Computed values

Within r2SCAN+rVV10, AgIn2Te4 in I-4 is found to have an Ag 4d partial density of states at the Fermi level per eV per Ag atom of 0.34, an In 5s partial density of states at the Fermi level per eV per In atom of 0.014, an In 5p partial density of states at the Fermi level per eV per In atom of 0.082, a Te 5s partial density of states at the Fermi level per eV per Te atom of 0.014 and a Te 5p partial density of states at the Fermi level per eV per Te atom of 0.90.
PdCuTe3 in P21/m was studied in r2SCAN+rVV10, where its Cu–Te nearest-neighbor distance equals 2.51 Å and its Pd–Te nearest-neighbor distance equals 2.67 Å.
Within DFT (r2SCAN), CoFe3La2 in R-3m is found to have a J_s of 0.79 T and a spin polarization at the Fermi level of -56 %.
Within DFT (r2SCAN), Ru2DySi2 in I4/mmm is found to have a volume-normalized absorption cross section of a small nanosphere in water (400–700 nm) of 18 μm²/μm³ and a volume-normalized absorption cross section of a small nanosphere in water (700–1350 nm) of 8.4 μm²/μm³.